Computed values

formula; space group; case; method; remark; substitution energy [eV]
D022 Al3V; -; Pd_V center, site fraction 1/9; r2SCAN; -; 0.2
Al6Ge5; R-3c; As_Ge center (6-fold site), site fraction 1/30; PBEsol+D3(BJ); doubtful: it includes the strain energy of another functional's geometry; 0.1
Ta3CN2; P-6m2; O_N center (site 1 of 2), site fraction 1/16; OFR2; doubtful: it includes the strain energy of another functional's geometry; -1.4
Ga4SnSb2Te; I-42m; Se substituting for Te, 1 in 4; r2SCAN; -; -0.2